tetragonal Mn1 O6 Ti2 [#136] | r2SCAN+U | highest magnetic moment on any atom 2.59 μ_B | μ0M 0.00 T | lowest energy among non-FM spin configurations, referenced to FM -3 meV per magnetic atom
r-BS [R-3m], temperature: 300 | r2SCAN+rVV10 | isotopically pure average lattice thermal conductivity at 300 K (r2SCAN, BTE) 173.47 W m-1 K-1 | 4-phonon to total scattering rate ratio for heat-carrying modes (phonon BTE, r2SCAN, 300 K) 2.2 % | thermal-conductivity-weighted median phonon mean free path at 300 K from r2SCAN BTE calculations 264.6 nm
GaSnVO5 [P-1] | r2SCAN+U | rigidity modulus 56 GPa | Young modulus 146 GPa
ScIr2O6 [P-31m] | r2SCAN, from the optical spectrum | plasma frequency ωp of the free electrons 1.69 eV
orthorhombic B4 Mn1 Nb1 [#71] | r2SCAN (remark: the magnetic order is undecided) | highest magnetic moment on any atom 3.40 μ_B | μ0M 0.74 T | magnitude of the spin polarization at the Fermi level 9 % | lowest energy among non-FM spin configurations, referenced to FM 3 meV per magnetic atom
AlSiC2 [P-4m2] | r2SCAN | bulk modulus B0 184 GPa
hexagonal tungsten(IV) selenide [#187] | r2SCAN+rVV10 | mass density 9.13 g/cc | energy above the convex hull of competing phases -612 meV/atom | E_coh per atom 5.21 eV atom⁻¹ [experimental value: WSe2 (P63/mmc): cohesive energy 5.13 eV per atom (heats of formation); WSe2 (hexagonal, P63/mmc): density 9 g/cm³]
MgZn3O4 [P-43m] | r2SCAN | mass density 5.01 g/cc | energy above the convex hull of competing phases 37 meV/atom | E_coh per atom 4.12 eV atom⁻¹
monoclinic O8 Pd3 Sn1 [#10] | r2SCAN | mass density 6.37 g/cc | E_coh per atom 3.95 eV atom⁻¹
Y3Zr9Pt9Au3Sb16 [R3] | r2SCAN with independent particles and HSE06's gap | spread of the absorption onset energy E_onset between polarisations 0.01 eV | IPA optical dielectric constant 24.04 | photovoltaic efficiency limit for an absorber thickness of 30 nm 19.8 % | absorption coefficient at 589 nm 68.65 per μm
monoclinic Co2 K2 O12 S3 [#4] | PBEsol+U | ν (strongest IR line) 1069 cm^-1 | integrated intensity of the strongest infrared band 1279 km/mol per formula unit | ΣI_IR/V (all modes) 48.67 km/mol per Å³ | IR intensity ratio I_max/ΣI 11 % | highest Γ-point phonon frequency without LO–TO splitting 1203 cm^-1
BaGe2TeSe4 [I4122] | r2SCAN+rVV10 | net spin moment 0.00 μB per atom
orthorhombic Ca1 Ir1 Rh1 [#63] | r2SCAN | E_form -0.50 eV atom⁻¹
sinoite (disilicon dinitride oxide) | DD-RSH-CAM | computed difference between the lowest direct and fundamental band gaps (E_dir − Eg) in DD-RSH-CAM 0.00 eV
triclinic Al2 Cs5 Cu1 Ni2 O10 [#1] | HSE06 | computed direct gap Eg^dir 3.09 eV | computed electronic band gap Eg with SOC included 3.09 eV | mass density 4.15 g/cc | energy above the convex hull of competing phases 32 meV/atom
KYCd2Te4 [P-3m1] | DD-r2SCANH with spin-orbit coupling | computed electronic band gap 2.09 eV
rhombohedral Bi2Te3 [R-3m] | HSE06 with spin-orbit coupling where it matters, at 300 K | density of states effective mass for electrons mde with the HSE06 hybrid functional 0.35 m₀
rhombohedral Al1 Bi1 Te1 Zn1 [#160] | r2SCAN+rVV10 | mass density 5.93 g/cc | energy above the convex hull of competing phases 29 meV/atom | E_coh per atom 2.86 eV atom⁻¹
hexagonal As2 Hf1 Ta1 [#187], (112̄3) face | r2SCAN+rVV10 | workfunction 4.07 eV
BaHfSe3 [Pnma], temperature: 300 | Boltzmann equation in PET-MAD, on a structure that the potential relaxed and DFT didn't | average κL at 300 K (MLIP, BTE) 1.74 W m-1 K-1 | MLIP-BTE lattice thermal conductivity κL in the best-conducting direction at 300 K 2.81 W m-1 K-1 | lattice thermal conductivity along the least conductive direction at 300 K (BTE, machine-learned potential) 1.18 W m-1 K-1 | ratio of κL along the most conductive direction to that along the least conductive at 300 K (Boltzmann transport, ML interatomic potential) 2.37 | mean lattice contribution to the thermal conductivity at 300 K with all elements monoisotopic (Boltzmann equation, machine-learnt potential) 1.76 W m-1 K-1 | mean relative phonon linewidth at 300 K (BTE, machine-learning potential) 1.88 %
orthorhombic Cs1 Ga1 P1 Pr1 S2 [#63] | r2SCAN+rVV10 | atomic volume 29.7 Å^3/atom
Rb2MgBr4 [I4/mmm] | r2SCAN+rVV10 | atomic volume 33.4 Å^3/atom
orthorhombic As2 Cs1 In1 Sb2 [#20], temperature: 300 | r2SCAN+rVV10 | max. principal κL (300 K, BTE, r2SCAN) 1.77 W m-1 K-1 | isotopically pure average lattice thermal conductivity at 300 K (r2SCAN, BTE) 1.14 W m-1 K-1 | 4-phonon to total scattering rate ratio for heat-carrying modes (phonon BTE, r2SCAN, 300 K) 9.1 % | thermal-conductivity-weighted median phonon mean free path at 300 K from r2SCAN BTE calculations 18.9 nm | κL along a at 300 K (BTE, r2SCAN) 1.77 W m-1 K-1 | component of the lattice thermal conductivity tensor along b at 300 K (DFT-r2SCAN, BTE) 1.14 W m-1 K-1
YbYHf2Si8C3N11 [P1], temperature: 300 | HSE06 | c-axis lattice thermal conductivity at 300 K from the Boltzmann transport equation with HSE06 2.48 W m-1 K-1